Formula & Space group & Case & Functional & Remark & Surface energy [J m-2] \\
\hline
Sc2 Zn1 & #63 & (011) slab & r2SCAN & - & 1.5 \\
Ba8 H1 P5 & #82 & (121) slab & r2SCAN+rVV10 & perhaps lowered by a distortion & 0.6 \\
La2 Pt1 Si3 & #191 & (21$\bar{3}$1) slab & r2SCAN & - & 1.3 \\
B1 Pt2 Tm1 & #180 & (0001) slab & r2SCAN & - & 1.9 \\
Ge4 Ni7 & #44 & (021) slab, NM calculation & r2SCAN & - & 1.6 \\
Au3 Pd1 & #139 & (112) slab & r2SCAN & - & 1.1 \\
Al3 B1 C3 & #194 & (10$\bar{1}$0) slab & r2SCAN & - & 1.7 \\
Sn1 Ti4 & #74 & (010) slab & r2SCAN & perhaps lowered by a distortion & 1.8 \\
defect chalcopyrite HgGa$_2$Se$_4$ & - & (101) slab & r2SCAN+rVV10 & - & 0.5 \\
In1 Ti2 & #164 & (01$\bar{1}$2) slab & r2SCAN & - & 1.6 \\
Hf4 Ni3 P8 & #115 & (111) slab, NM calculation & r2SCAN & - & 1.4 \\
La1 Ni4 Si1 & #65 & (201) slab, NM calculation & r2SCAN & - & 1.7 \\